amorphous SiO2 with 4.1 OH per nm², reaction Ru(chd)(CO)3 → Ru(chd)(CO)2* + CO (Ru(chd)(CO)3 = tricarbonyl(1,3-cyclohexadiene)ruthenium) at a full inhibitor layer of acetic acid (bound by AcOH + OH* → C2H3O2* + H2O; 3.4 per nm²), less one molecule per cell,, 1.45 nm² cell | r2SCAN+rVV10 (remark: not checked against measurements; one patch of a glass that a learned potential made; the slab has a lower form) | TS energy relative to separated reactants 0.95 eV | activation energy E_a referenced to the adsorbed state 1.65 eV | inhibitor-induced shift in transition-state energy (inhibited minus uninhibited surface, each at its best site) 0.07 eV | reaction energy from the separated reactants to the adsorbed products 0.75 eV | energy of the separated products relative to the separated reactants 0.92 eV